crystal; system; functional; remark; result
gaseous WBr6; name: tungsten hexabromide; binary-encounter-Bethe (BEB) theory on G0W0 levels//ωB97X-D3(BJ); not checked against measurements; "total electron-impact ionization cross section at 70 eV 31.5 Å²; total electron-impact ionization cross section at 100 eV 29.3 Å²; total electron-impact ionization cross section at 200 eV 21.8 Å²; total electron-impact ionization cross section at 500 eV 12.2 Å²; total electron-impact ionization cross section at 1000 eV 7.24 Å²"
hydrogenated amorphous carbon (a-C:H) with 36% H (modelled as C96H54); reaction C=C + NH3 → C(NH2)-CH of one molecule with one C=C bond, at one 1.32 Å bond picked as typical, with the attacked C bonded to 3 C, and the double bond's other C to 3 C at angles of 116° and 126° to the bond, at the transition state; r²SCAN+rVV10; the glass is a bond-switching model; "imaginary wavenumber with the rest of the glass held still 471 cm-1; distance from the attacked C to the double bond's other C 1.44 Å; distance from the attacked C to the molecule's N 2.29 Å; distance from the molecule's N to the transferred H 1.62 Å; distance from the double bond's other C to the transferred H 1.14 Å"
Si(100)-(2×1), with one Cl on each dimer atom; one impact of a neutral 5 eV Cl atom, incident along the normal, on a line that passes 1.91 Å from Si 1.2 Å below the top and 0.14 Å from Si 2.5 Å below the top, slab at 0 K, depths below the host's highest atom, negative above it; r²SCAN molecular dynamics; one trajectory, not a mean; "distance from the projectile to its nearest atom (at 1.3 fs) 3.69 Å; distance from the projectile to its nearest atom (at 13 fs) 3.28 Å; distance from the projectile to its nearest atom (at 24.9 fs) 2.93 Å; distance from the projectile to its nearest atom (at 37.2 fs) 2.70 Å; distance from the projectile to its nearest atom (at 50 fs) 2.62 Å; distance from the projectile to its nearest atom (at 62.9 fs) 2.74 Å"
RhCl(CO) adsorbate on the RhAl(110) slab with mixed Al–Rh termination and a pre-existing Cl adlayer of 4.0 atoms/nm²; A = 1.01 nm²; rev-vdW-DF2; the layer rearranges into a higher form than its reference, and a lower one may exist; Rh-Cl bond length within the adsorbate 2.32 Å
adlayer of vtms on Al/Cu-terminated η2-CuAl(001) (axes b < c < a); 1.48 nm² cell, vtms: vinyltrimethylsilane, SiC5H12; rev-vdW-DF2; a forced packing, past saturation; "work function (4.1 per nm²) 4.33 eV; mean Bader charge per adsorbate (4.1 per nm²) -1.12 e"
gaseous Ni(OH)(iPr-amd)⁺; quartet, cation of: (N,N'-diisopropylacetamidinato)(hydroxo)nickel; ωB97X-D3(BJ); a ground state's spin is unsure; "Ni-O distance 1.713 Å; Ni-N distance (center to ligand) 2.009 Å; N-Ni-N angle 65 degrees; smallest N-Ni-O angle 143 degrees; largest N-Ni-O angle 145 degrees"
monoclinic (P21/c) Hf0.75Zr0.25O2 with Gd on 6.25% of the cation sites and compensating vacancies on 1.56% of the O sites; stress-free, one quasi-random Hf23Zr7Gd2O63 cell; r²SCAN+rVV10; -; "monoclinic angle 99.2 degrees; volume per cation site 35.03 Å³"
V_Si near the interface of 4H-SiC with SiO₂ on both polar c-plane faces; interface 1 (SiO₂ on the silicon face, (0001), of 4H-SiC), 0.7 Å into the 4H-SiC; DFT-r2SCAN; "one site in one model; the same calculation in HSE06 missed its lab check"; transition level above valence band of 4H-SiC (-2/-3) 2.46 eV